compound & case & functional & remark & result \\
\hline
gaseous H2S & name: hydrogen sulfide & G0W0@ωB97X-D3(BJ)//ωB97X-D3(BJ) & - & binding energy of occupied level 1 (counted from the highest, with levels of like energy grouped) 10.4 eV; binding energy of occupied level 2 (counted from the highest, with levels of like energy grouped) 13.4 eV; binding energy of occupied level 3 (counted from the highest, with levels of like energy grouped) 15.7 eV \\
gaseous GeEt4 & name: tetraethylgermane & G0W0@ωB97X-D3(BJ)//ωB97X-D3(BJ) & - & binding energy of occupied level 1 (counted from the highest, with levels of like energy grouped) 9.7 eV; binding energy of occupied level 2 (counted from the highest, with levels of like energy grouped) 12.1 eV; binding energy of occupied level 3 (counted from the highest, with levels of like energy grouped) 12.5 eV; binding energy of occupied level 4 (counted from the highest, with levels of like energy grouped) 12.7 eV; binding energy of occupied level 5 (counted from the highest, with levels of like energy grouped) 13.1 eV; binding energy of occupied level 6 (counted from the highest, with levels of like energy grouped) 13.5 eV \\
gaseous SiOCl & name: chlorooxosilicon & G0W0@ωB97X-D3(BJ)//ωB97X-D3(BJ) & not checked against measurements & binding energy of occupied level 1 (counted from the highest, with levels of like energy grouped) 10.4 eV; binding energy of occupied level 2 (counted from the highest, with levels of like energy grouped) 11.7 eV; binding energy of occupied level 3 (counted from the highest, with levels of like energy grouped) 12.1 eV; binding energy of occupied level 4 (counted from the highest, with levels of like energy grouped) 13.3 eV; binding energy of occupied level 5 (counted from the highest, with levels of like energy grouped) 13.6 eV; binding energy of occupied level 6 (counted from the highest, with levels of like energy grouped) 13.7 eV \\
gaseous In(dmae) & name: (2-dimethylaminoethoxo)indium & G0W0@ωB97X-D3(BJ)//ωB97X-D3(BJ) & - & binding energy of occupied level 1 (counted from the highest, with levels of like energy grouped) 7.9 eV \\
gaseous NiCp2 & name: bis(cyclopentadienyl)nickel & G0W0@ωB97X-D3(BJ)//ωB97X-D3(BJ) & not checked against measurements & binding energy of occupied level 1 (counted from the highest, with levels of like energy grouped) 6.9 eV; binding energy of occupied level 2 (counted from the highest, with levels of like energy grouped) 8.7 eV; binding energy of occupied level 3 (counted from the highest, with levels of like energy grouped) 8.8 eV; binding energy of occupied level 4 (counted from the highest, with levels of like energy grouped) 9.0 eV; binding energy of occupied level 5 (counted from the highest, with levels of like energy grouped) 9.2 eV; binding energy of occupied level 6 (counted from the highest, with levels of like energy grouped) 9.5 eV \\
gaseous AgCl(CNMe) & name: chloro(methyl isocyanide)silver & G0W0@ωB97X-D3(BJ)//ωB97X-D3(BJ) & not checked against measurements & binding energy of occupied level 1 (counted from the highest, with levels of like energy grouped) 9.2 eV; binding energy of occupied level 2 (counted from the highest, with levels of like energy grouped) 9.6 eV; binding energy of occupied level 3 (counted from the highest, with levels of like energy grouped) 11.5 eV; binding energy of occupied level 4 (counted from the highest, with levels of like energy grouped) 12.1 eV; binding energy of occupied level 5 (counted from the highest, with levels of like energy grouped) 12.3 eV; binding energy of occupied level 6 (counted from the highest, with levels of like energy grouped) 14.4 eV \\
gaseous Ta(OEt)5 & name: pentaethoxotantalum & G0W0@ωB97X-D3(BJ)//ωB97X-D3(BJ) & not checked against measurements & binding energy of occupied level 1 (counted from the highest, with levels of like energy grouped) 9.9 eV; binding energy of occupied level 2 (counted from the highest, with levels of like energy grouped) 10.2 eV; binding energy of occupied level 3 (counted from the highest, with levels of like energy grouped) 10.7 eV; binding energy of occupied level 4 (counted from the highest, with levels of like energy grouped) 11.3 eV; binding energy of occupied level 5 (counted from the highest, with levels of like energy grouped) 11.3 eV; binding energy of occupied level 6 (counted from the highest, with levels of like energy grouped) 13.0 eV \\
gaseous Hf(OtBu)3 & name: tris(tert-butoxo)hafnium & G0W0@ωB97X-D3(BJ)//ωB97X-D3(BJ) & not checked against measurements & binding energy of occupied level 1 (counted from the highest, with levels of like energy grouped) 6.0 eV; binding energy of occupied level 2 (counted from the highest, with levels of like energy grouped) 9.7 eV; binding energy of occupied level 3 (counted from the highest, with levels of like energy grouped) 9.9 eV; binding energy of occupied level 4 (counted from the highest, with levels of like energy grouped) 10.3 eV; binding energy of occupied level 5 (counted from the highest, with levels of like energy grouped) 12.4 eV; binding energy of occupied level 6 (counted from the highest, with levels of like energy grouped) 13.1 eV \\
gaseous GaMe(NMe2)2 & name: bis(dimethylamido)(methyl)gallium & G0W0@ωB97X-D3(BJ)//ωB97X-D3(BJ) & - & binding energy of occupied level 1 (counted from the highest, with levels of like energy grouped) 7.8 eV \\
gaseous GeMe(NH2) & name: amido(methyl)germanium & G0W0@ωB97X-D3(BJ)//ωB97X-D3(BJ) & - & binding energy of occupied level 1 (counted from the highest, with levels of like energy grouped) 8.6 eV; binding energy of occupied level 2 (counted from the highest, with levels of like energy grouped) 10.2 eV; binding energy of occupied level 3 (counted from the highest, with levels of like energy grouped) 11.9 eV; binding energy of occupied level 4 (counted from the highest, with levels of like energy grouped) 14.0 eV; binding energy of occupied level 5 (counted from the highest, with levels of like energy grouped) 16.6 eV; binding energy of occupied level 6 (counted from the highest, with levels of like energy grouped) 16.7 eV \\
gaseous GaMe(NiPr2) & name: (diisopropylamido)(methyl)gallium & G0W0@ωB97X-D3(BJ)//ωB97X-D3(BJ) & not checked against measurements & binding energy of occupied level 1 (counted from the highest, with levels of like energy grouped) 7.2 eV; binding energy of occupied level 2 (counted from the highest, with levels of like energy grouped) 8.0 eV; binding energy of occupied level 3 (counted from the highest, with levels of like energy grouped) 10.0 eV; binding energy of occupied level 4 (counted from the highest, with levels of like energy grouped) 10.4 eV; binding energy of occupied level 5 (counted from the highest, with levels of like energy grouped) 11.6 eV; binding energy of occupied level 6 (counted from the highest, with levels of like energy grouped) 12.0 eV \\
gaseous TaCl2Br & name: bromodichlorotantalum & G0W0@ωB97X-D3(BJ)//ωB97X-D3(BJ) & not checked against measurements; a ground state's spin is unsure & binding energy of occupied level 1 (counted from the highest, with levels of like energy grouped) 7.5 eV; binding energy of occupied level 2 (counted from the highest, with levels of like energy grouped) 8.7 eV; binding energy of occupied level 3 (counted from the highest, with levels of like energy grouped) 11.1 eV; binding energy of occupied level 4 (counted from the highest, with levels of like energy grouped) 11.6 eV; binding energy of occupied level 5 (counted from the highest, with levels of like energy grouped) 12.3 eV; binding energy of occupied level 6 (counted from the highest, with levels of like energy grouped) 12.7 eV \\